Calculated properties

* TiN(100)/Sr3SiO5(101) interface: r2SCAN+rVV10 shortest distance across 1.82 Å, interface dipole 1.06 eV
* MgPd(110)/SiO2(101) (I-42d) interface: r2SCAN+rVV10 shortest distance across 1.93 Å
* α-W(110)/cubic ZnS(110) interface: r2SCAN+rVV10 shortest distance across 2.43 Å, interface dipole 1.01 eV
* Fm-3m NiSi2(110) on F-43m InSb(110): r2SCAN+rVV10 shortest distance across 2.60 Å, interface dipole 0.498 eV
* C2/m Ti8Se3(20-1) on I-42d AgGaSe2(101): r2SCAN+rVV10 shortest distance across 2.47 Å, interface dipole -1.14 eV
* ZrSi2(010)/InP(100) interface: r2SCAN+rVV10 shortest distance across 2.26 Å
* TmAu(110)/BaMg2Sb2(10-11) interface: r2SCAN+rVV10 shortest distance across 2.68 Å, interface dipole 0.653 eV
* P63/mmc TaS2(0001) on P21/c La2SiO5(010): r2SCAN+rVV10 shortest distance across 1.63 Å, interface dipole 0.815 eV
* MnGa(001)/RuAl(100) interface: r2SCAN+rVV10 shortest distance across 2.44 Å
* CoPt(100)/hexagonal BN(0001) interface: r2SCAN+rVV10 shortest distance across 2.42 Å, interface dipole 1.25 eV
* PrHg(100)/Ba2PdF6(100) interface: r2SCAN+rVV10 shortest distance across 2.30 Å, interface dipole -1.02 eV
* Nb3Ge(111)/Na2S(111) interface: r2SCAN+rVV10 shortest distance across 2.66 Å, interface dipole 2.49 eV
* Cmcm ZrSi2(001) on R-3c PrAlO3(10-14): r2SCAN+rVV10 shortest distance across 1.78 Å, interface dipole 0.690 eV
* Pt(100)/tetragonal ZrO2(001) interface, coincidence cell 2: r2SCAN+rVV10 shortest distance across 2.01 Å, interface dipole 0.539 eV
* CaAgP(10-10)/GaAs(111)A interface, coincidence cell 2: r2SCAN+rVV10 shortest distance across 2.40 Å
* Cu3Au(100)/CdP2(100) interface: r2SCAN+rVV10 shortest distance across 2.31 Å, interface dipole 0.704 eV